First-principles data

compound, symmetry, case, functional, result
rocksalt zirconium monoboride(1 1 0) slab, #225, -, the study of adsorption in HSE06 (starting from r²SCAN's structures), adsorption energy of CO by HSE06 -2.563 eV
Lu2MnTiO6, #14, -, r²SCAN+U, shear modulus 78 GPa; Young's modulus 204 GPa
B2 LaZn, -, -, r2SCAN, density 6.42 g/cm³; energy above competing phases -8 meV/atom; cohesive energy 3.03 eV/atom; states at Fermi level 0.98 per eV per atom
Ag5In2, #66, -, r2SCAN, net magnetic moment 0.0 μB per atom
InAlO3, P63/mmc, -, DD-RSH-CAM with spin-orbit coupling, calculated excess of the least direct gap over the band gap by DD-RSH-CAM 0.33 eV
Ca7PbPd8Te8O48, #147, -, r²SCANh, formation energy -1.4 eV per atom
BST 50/50(1 0 0) slab, #107, -, "G0W0 from r²SCAN, with the vacuum from r²SCAN", electron affinity by G0W0 3.44 eV; ionisation energy by G0W0 at the most stable face 7.00 eV
Sc4PdPt2, #166, -, r2SCAN, net magnetic moment 0.0 μB per atom
AlSiCN, #156, -, r2SCAN, formation energy -0.9 eV per atom
SrCaO2, Pnma, -, r2SCAN, net magnetic moment 0.0 μB per atom
ZnInAsTe, #160, -, HSE06, calculated least direct gap 1.02 eV
NiPdSi2, P21/m, dilute Hg solute, r2SCAN, heat of solution of Hg 1.27 eV; heat of solution of Hg at saturation 1.27 eV; change of volume by one atom of Hg 8.7 Å³
Pb4Zr3TeO13, #160, -, HSE06, calculated least direct gap 3.37 eV
La6Au2N(1 1 -2) slab, #14, -, r2SCAN, surface energy 0.8 J/m²
Mn4FeGe, Cm, -, r2SCAN, mean energy of a set of vacancies 1.01 eV
Cu2B2SeS3, #5, -, HSE06, formation energy -0.4 eV per atom